DFT results

With r2SCAN meta-GGA, we obtain for P2 Pd2 Sr1 (P4/mmm, No. 123) an electric field gradient Vzz at Sr of -2.01 ×10²¹ V/m², a strontium electric field gradient (EFG) asymmetry parameter of 0.00, a magnitude of the Sr quadrupole coupling constant of 14.8 MHz, a highest-frequency Sr NQR line of 2.47 MHz, an electric field gradient Vzz at P of 7.52 ×10²¹ V/m² and a phosphorus electric field gradient (EFG) asymmetry parameter of 0.00.

Calculations on RbKAsH (Cm) with r2SCAN+rVV10 yield an electric field gradient Vzz at H of 1.53 ×10²¹ V/m², a hydrogen electric field gradient (EFG) asymmetry parameter of 0.11, a magnitude of the H quadrupole coupling constant of 0.106 MHz and a highest-frequency H NQR line of 0.082 MHz.

Calculations on La5 Ru2 Sn1 (I4/mcm, No. 140) with r2SCAN meta-GGA yield an electric field gradient Vzz at Ru of -2.11 ×10²¹ V/m², a ruthenium electric field gradient (EFG) asymmetry parameter of 0.42, a magnitude of the Ru quadrupole coupling constant of 23.4 MHz, a highest-frequency Ru NQR line of 6.80 MHz, an electric field gradient Vzz at Sn of -3.42 ×10²¹ V/m² and a tin electric field gradient (EFG) asymmetry parameter of 0.00.

Calculations on Au6 Ge1 Si1 Sr2 (Pmmn, No. 59) with r2SCAN meta-GGA yield an electric field gradient Vzz at Sr of -2.52 ×10²¹ V/m², a strontium electric field gradient (EFG) asymmetry parameter of 0.18, a magnitude of the Sr quadrupole coupling constant of 18.6 MHz, a highest-frequency Sr NQR line of 3.09 MHz, an electric field gradient Vzz at Ge of 3.85 ×10²¹ V/m² and a germanium electric field gradient (EFG) asymmetry parameter of 0.75.

With r2SCAN meta-GGA, we obtain for Al3 Au6 Sr2 (R-3c, No. 167) an electric field gradient Vzz at Sr of 2.56 ×10²¹ V/m², a strontium electric field gradient (EFG) asymmetry parameter of 0.00, a magnitude of the Sr quadrupole coupling constant of 18.9 MHz, a highest-frequency Sr NQR line of 3.14 MHz, an electric field gradient Vzz at Al of -1.36 ×10²¹ V/m² and an aluminum electric field gradient (EFG) asymmetry parameter of 0.54.

With r2SCAN meta-GGA, we obtain for La5 Mg1 Zn4 (P4/mmm, No. 123) an electric field gradient Vzz at Mg of 0.24 ×10²¹ V/m², a magnesium electric field gradient (EFG) asymmetry parameter of 0.00, a magnitude of the Mg quadrupole coupling constant of 1.16 MHz and a highest-frequency Mg NQR line of 0.347 MHz.

Calculations on Bi1 Mg1 Tl1 (Pnma, No. 62) with r2SCAN+rVV10 yield an electric field gradient Vzz at Bi of 16.2 ×10²¹ V/m², a bismuth electric field gradient (EFG) asymmetry parameter of 0.91, a magnitude of the Bi quadrupole coupling constant of 165 MHz and a highest-frequency Bi NQR line of 25.6 MHz.

With r2SCAN+rVV10, we obtain for La4AgTe2Se (P2/m) an electric field gradient Vzz at Ag of -7.77 ×10²¹ V/m², a silver electric field gradient (EFG) asymmetry parameter of 0.42, an electric field gradient Vzz at Se of -1.05 ×10²¹ V/m² and a selenium electric field gradient (EFG) asymmetry parameter of 0.78.

Calculations on C16H22N8O (C2) with r2SCAN+rVV10 yield an electric field gradient Vzz at O of -11.3 ×10²¹ V/m², an oxygen electric field gradient (EFG) asymmetry parameter of 0.81, a magnitude of the O quadrupole coupling constant of 6.98 MHz and a highest-frequency O NQR line of 1.90 MHz.

Calculations on BaSrZnTe3 (Pnma) with r2SCAN+rVV10 yield an electric field gradient Vzz at Ba of -2.08 ×10²¹ V/m², a barium electric field gradient (EFG) asymmetry parameter of 0.58, a magnitude of the Ba quadrupole coupling constant of 11.9 MHz, a highest-frequency Ba NQR line of 6.25 MHz, an electric field gradient Vzz at Sr of 2.60 ×10²¹ V/m² and a strontium electric field gradient (EFG) asymmetry parameter of 0.47.

Calculations on N2 O2 Ra1 Si2 (Pbcn, No. 60) with r2SCAN meta-GGA yield an electric field gradient Vzz at Ra of 25.9 ×10²¹ V/m², a radium electric field gradient (EFG) asymmetry parameter of 0.49, an electric field gradient Vzz at Si of -1.95 ×10²¹ V/m², a silicon electric field gradient (EFG) asymmetry parameter of 0.50, an electric field gradient Vzz at O of 3.33 ×10²¹ V/m² and an oxygen electric field gradient (EFG) asymmetry parameter of 0.36.

With r2SCAN meta-GGA, we obtain for Co1 Na6 S4 (P6_3mc, No. 186) an electric field gradient Vzz at Co of -0.34 ×10²¹ V/m², a cobalt electric field gradient (EFG) asymmetry parameter of 0.10, a magnitude of the Co quadrupole coupling constant of 3.46 MHz and a highest-frequency Co NQR line of 0.741 MHz.

Calculations on Bi2 O5 Ru1 (P2_1/c, No. 14) with r2SCAN meta-GGA yield an electric field gradient Vzz at Ru of 15.1 ×10²¹ V/m², a ruthenium electric field gradient (EFG) asymmetry parameter of 0.38, a magnitude of the Ru quadrupole coupling constant of 168 MHz and a highest-frequency Ru NQR line of 49.0 MHz.

With r2SCAN meta-GGA, we obtain for Ga1 La2 Ru1 (P2_1/m, No. 11) an electric field gradient Vzz at Ru of -8.84 ×10²¹ V/m², a ruthenium electric field gradient (EFG) asymmetry parameter of 0.73, a magnitude of the Ru quadrupole coupling constant of 98.3 MHz, a highest-frequency Ru NQR line of 27.2 MHz, an electric field gradient Vzz at Ga of -3.45 ×10²¹ V/m² and a gallium electric field gradient (EFG) asymmetry parameter of 0.35.

With r2SCAN meta-GGA, we obtain for usovite (Ba2CaMgAl2F14) an electric field gradient Vzz at Al of -0.85 ×10²¹ V/m², an aluminum electric field gradient (EFG) asymmetry parameter of 0.42, a magnitude of the Al quadrupole coupling constant of 3.01 MHz and a highest-frequency Al NQR line of 0.875 MHz.

Calculations on O1 Ru1 Zr6 (P-1, No. 2) with r2SCAN meta-GGA yield an electric field gradient Vzz at Ru of 11.1 ×10²¹ V/m², a ruthenium electric field gradient (EFG) asymmetry parameter of 0.20, a magnitude of the Ru quadrupole coupling constant of 124 MHz, a highest-frequency Ru NQR line of 36.9 MHz, an electric field gradient Vzz at O of 1.67 ×10²¹ V/m² and an oxygen electric field gradient (EFG) asymmetry parameter of 0.84.